ordered Zn0.75Cd0.25O (P-43m, No. 215)
functional: WC
volume: 12.8 Å³/atom